First-principles data

When a 6-atom Zn cluster on the bare (001) surface of tetragonal, β-Mo2N-type W2N (energetically best arrangement flat on the substrate) is calculated with PBEsol (remark: the surface is metastable, as it has a lower form), the smallest Zn-Zn separation within the cluster is 2.88 Å, the min. distance to a surface nitrogen atom is 2.11 Å, the cluster net charge from Bader analysis is -0.18 e, the net spin magnetization of the cluster by Hirshfeld partitioning is 0.0 μB and the cluster–substrate binding energy excluding the relaxation of the detached cluster (positive = bound) is 11.10 eV.